{"compound": "mullite-type PbAlO(BO3)", "method": "r2SCAN", "effective electron mass in the b direction [m_0]": 0.55, "electron effective mass along [001] [m_0]": 1.1, "me* along a [m_0]": 1.9}
{"compound": "monoclinic CuSe3O9", "space_group": "Cc", "method": "r2SCAN", "electron effective mass in a direction tilted 8 degrees from the a axis [m_0]": 9.0, "electron effective mass along a direction 8° from the reciprocal axis c* [m_0]": 9.7, "effective electron mass in the b direction [m_0]": 12}
{"compound": "monoclinic Li4BiGaO6", "space_group": "C2", "method": "r2SCAN", "effective electron mass in the b direction [m_0]": 0.57, "electron mass in a direction 7° away from the perpendicular to the b–c plane [m_0]": 0.58, "me* at 7° from c [m_0]": 0.82}
{"compound": "tetragonal Rb5PdPoO2", "space_group": "P4/mmm", "method": "r2SCAN+rVV10", "conduction-band effective mass parallel to the ab plane [m_0]": 27}
{"compound": "orthorhombic BaLaAuS3", "space_group": "Cmcm", "method": "r2SCAN+rVV10", "me* along a [m_0]": 0.68, "electron effective mass along [001] [m_0]": 1.4, "effective electron mass in the b direction [m_0]": 1.6}
{"compound": "orthorhombic Cs2LiGaBi2", "space_group": "Ibam", "method": "r2SCAN+rVV10", "electron effective mass along [001] [m_0]": 0.31, "me* along a [m_0]": 0.64, "effective electron mass in the b direction [m_0]": 4.8}
{"compound": "monoclinic Bi2MgVO6", "space_group": "P2_1/c", "method": "r2SCAN+U", "me* at 19° from c [m_0]": 2.1, "effective electron mass in the b direction [m_0]": 2.6, "electron mass in a direction 19° away from the perpendicular to the b–c plane [m_0]": 10}
{"compound": "triclinic C15H14N4O5", "space_group": "P-1", "method": "r2SCAN+rVV10", "electron effective mass m* along a direction tilted 7° from the reciprocal axis b* [m_0]": 3.3, "effective electron mass at 11° to the [101] direction [m_0]": 16, "effective electron mass at 5° to the [10−1] direction [m_0]": 23}
{"compound": "Rb2Eu2BiSb", "space_group": "P4mm", "method": "r2SCAN+rVV10", "conduction-band effective mass parallel to the ab plane [m_0]": 1.0, "electron effective mass along [001] [m_0]": 0.65}
{"compound": "NaGeTaO5", "space_group": "C2/c", "method": "r2SCAN", "me* at 10° from c [m_0]": 0.53, "effective electron mass in the b direction [m_0]": 0.90, "electron mass in a direction 10° away from the perpendicular to the b–c plane [m_0]": 1.1}
{"compound": "CsNdGeI6", "space_group": "P312", "method": "r2SCAN+rVV10", "conduction-band effective mass parallel to the ab plane [m_0]": 1.8, "electron effective mass along [001] [m_0]": 6.5}
{"compound": "Ac2FePuO8", "space_group": "P-1", "method": "r2SCAN+U", "electron effective mass along a direction 10° from the reciprocal axis c* [m_0]": 1.6, "effective electron mass at 14° to the [1−10] direction [m_0]": 4.7, "effective electron mass at 19° to the [110] direction [m_0]": 5.2}
{"compound": "orthorhombic MnCmGe2O7", "space_group": "Cmme", "method": "r2SCAN+U", "electron effective mass along [001] [m_0]": 3.8, "effective electron mass in the b direction [m_0]": 12, "me* along a [m_0]": 17}
{"compound": "triclinic Na2Cu3Ge4O12", "space_group": "P-1", "method": "r2SCAN", "effective electron mass at 17° to the [10−1] direction [m_0]": 1.7, "effective electron mass at 9° to the [111] direction [m_0]": 3.5, "effective electron mass at 17° to the [1−10] direction [m_0]": 22}
{"compound": "monoclinic Rb3KAg2As2", "space_group": "Pm", "method": "r2SCAN+rVV10", "effective electron mass in the b direction [m_0]": 0.23, "effective electron mass at 4° to the [10−1] direction [m_0]": 0.57, "effective electron mass at 3° to the [101] direction [m_0]": 0.97}
{"compound": "monoclinic C16H12N2O5Zn", "space_group": "P2_1", "method": "r2SCAN+rVV10", "electron effective mass in a direction tilted 4 degrees from the a axis [m_0]": 19, "effective electron mass in the b direction [m_0]": 22}